First-principles data

low-quartz SiO2 (0001) surface capped with F at 9.7 atoms per nm², etch step (*O)SiF3 + HF(g) + NH3(g) → *OH + NH3(g) + SiF4(g) (HF breaking the last Si-O back bond, with NH3 as the proton's relay; once the site has reacted with 1 HF), 1.44 nm² supercell; r2SCAN+rVV10; dipole moment change Δμ_z per cell (z pointing out of the surface, after minus before the step, any volatile product removed) 0.13 e Å
bare bixbyite In2O3(111) slab, etch step *OH + *OH → *O + H2O(g) (H2O forming from OH and a neighbouring OH; once the site has reacted with 2 HCl), 1.78 nm² supercell; r2SCAN+rVV10; Δμ_z per cell (TS − initial surface, z pointing out of the surface) -0.17 e Å; highest occupied energy level of the slab relative to vacuum after the reaction step and removal of any gaseous product -6.92 eV; slab LUMO energy vs. vacuum after reaction, with any gas-phase product removed -5.53 eV; dipole moment change Δμ_z per cell (z pointing out of the surface, after minus before the step, any volatile product removed) -0.48 e Å
otherwise clean AlAs(110), reaction CH3* + H* → CH4(g) (recombinative desorption) at two bonded surface atoms (Al-CH3 and As-H), 1.36 nm² cell; r2SCAN+rVV10; change in the supercell dipole moment along the outward surface normal from the pre-reaction surface to the TS 0.06 e Å; change in slab dipole per cell along the outward normal from before to after the step, once any volatile product has left -0.04 e Å
bare (110) face of GaP, reaction H2S(g) → SH* + H* (dissociative adsorption; SH goes to the Ga atom and H to the P atom) at two bonded surface atoms (bare Ga and bare P), 1.25 nm² surface cell; r2SCAN+rVV10; change in the supercell dipole moment along the outward surface normal from the pre-reaction surface to the TS -0.01 e Å; Δμ (outward, per cell), adsorbed products minus pre-step surface -0.15 e Å
H-covered Ge(110) with one adatom bound to each topmost Ge, etch step (*Ge)GeF3 → *GeF + GeF2(g) (GeF2 leaving; once the site has reacted with 2 HF), 1.36 nm² supercell; r2SCAN+rVV10; Δμ_z per cell (TS − initial surface, z pointing out of the surface) -0.16 e Å; Hirshfeld charge of the reacting F in the TS -0.21 e
H-covered Si(111) with one adatom bound to each topmost Si, etch step (*Si)3Si• + CF3I(g) → (*Si)3SiI + CF3(g) (the dangling bond taking I from CF3I), 1.15 nm² supercell; r2SCAN+rVV10 (remark: for a side route, as the step probably has no barrier); Δμ_z per cell (TS − initial surface, z pointing out of the surface) -0.04 e Å; Hirshfeld charge of the reacting Si in the TS 0.02 e; Hirshfeld charge of the reacting C in the TS 0.23 e; Hirshfeld charge of the reacting I in the TS 0.09 e
bare (110) face of AlAs, reaction Be (adatom) + Al (top layer) → Be (top layer) + Al (adatom) (incorporation of an adatom), 1.36 nm² surface cell; r2SCAN+rVV10; change in the cell's outward dipole (with Be in the top layer, and the Al atom that it displaced as an adatom nearby, from the slab with Be as an adatom) 0.07 e Å
hydroxylated monoclinic ZrO2(-111), with 4.5 bridging OH per nm², reaction O-H* + AlCl3 → O-AlCl2* + HCl (first ligand exchange), 1.33 nm² cell; r2SCAN+rVV10; change in slab dipole per cell along the outward normal from before to after the step, once any volatile product has left -0.37 e Å
hydroxylated α-Al2O3(0001) surface bearing 15.3 bridging OH per nm², reaction O-H* + AsCl3 → O-AsCl2* + HCl (first ligand exchange), 1.37 nm² surface cell; r2SCAN+rVV10; change in slab dipole per cell along the outward normal from before to after the step, once any volatile product has left -0.75 e Å